DFT (PBEsol) predicts that Al₂TaVO₈ (Cm, #8) (on the lattice of Al2TaNbO8) has a calculated band gap Eg of 2.21 eV.
RPBE predicts that Sn₂O (P3̄m1, #164) has a calculated band gap Eg of 0.00 eV.
revPBE+D3(BJ) predicts that a two-dimensional structure of SbInSe₂Te (+2% biaxial strain in its plane) has a calculated band gap Eg of 0.20 eV.
PBE+D3(BJ) gives WMoSSe₃ (P3m1, #156) (+1.6% uniaxial strain along [11-20]) a calculated band gap Eg of 0.46 eV.
GW (G₀W₀@PBE) gives AgYOS (Pmm2, #25) a calculated band gap Eg of 1.35 eV.
GW (G₀W₀@PBEsol) gives CaMg₂Bi₂ (P3̄m1, #164) (-3% uniaxial strain along [11-20]) a calculated band gap Eg of 1.13 eV.
HSE06 hybrid DFT gives Bi₂MnAlO₆ (P4/mmm, #123) (at 8 GPa) a calculated band gap Eg of 0.00 eV.
When unstrained WS2 (3R, R3m) is measured, the optical gap is 2.07 eV. HSE06@PBE gives 3R-WS₂ (R3m, #160) (+2% biaxial strain in the (10-10) plane, other dimensions held) a calculated band gap Eg of 1.48 eV.
Measurements on unstrained SnSe (orthorhombic, Pnma) find a band gap of 0.9 eV. GLLB-SC predicts that alpha-SnSe (+1.2% biaxial strain in the (100) plane) has a calculated band gap Eg of 1.27 eV.
When unstrained SiO2 (amorphous, fused silica) is measured, the band gap is 8.9 eV. r2SCAN meta-GGA gives SiO2 (Fd-3m) (+2.4% uniaxial strain along [001]) a calculated band gap Eg of 6.00 eV.
DFT (PBE) gives AlScInN₃ (Imm2, #44) a calculated band gap Eg of 1.91 eV.
PBE0@PBE predicts that Cd₃S₂Se (P3m1, #156) has a calculated band gap Eg of 2.22 eV.
HSE06@PBE predicts that Cd₄SSe₂Te (Pm, #6) (-0.75% uniaxial strain along [010]) has a calculated band gap Eg of 0.92 eV.
r²SCAN+rVV10 predicts that ZnCdGeSiO₆ (R3, #146) has a calculated band gap Eg of 3.14 eV.
revPBE predicts that MoWRu₄Co₂ (P6̄m2, #187) (+2% biaxial strain in the (0001) plane) has a calculated band gap Eg of 0.00 eV.
HSEsol gives LuAl₃O₆ (R3, #146) (-0.8% uniaxial strain along [1-100]) a calculated band gap Eg of 6.64 eV.